Calculated properties

* Si(100)-(2×1), with one H on each dimer atom, carrying the product of Mo(CO)6 → Mo(CO)5* + CO, reaction Mo(CO)5* + H2 → Mo(CO)4(H2)* + CO, 1.18 nm² cell: rev-vdW-DF2//r²SCAN+rVV10 (remark: not checked against measurements; a lower path may exist; the ligand could probably leave far faster unaided) ΔE‡ (from the adsorbed state) 1.56 eV, transition-state level, with the zero of energy at the separated reactants 1.49 eV
* a-SiO2 slab with 4.1 surface OH per nm², reaction MeSO3H → O3SMe* + H* (by O-H scission, opening one of the surface's Si-O bonds; MeSO3H = methanesulfonic acid), 1.45 nm² cell: ωB97M-V//r²SCAN+rVV10 (remark: r2SCAN+rVV10 missed its lab check on barriers; a lower path may exist; one patch of a glass that a learned potential made; the slab has a lower form) ΔE‡ (from the adsorbed state) 1.29 eV, transition-state level, with the zero of energy at the separated reactants 0.04 eV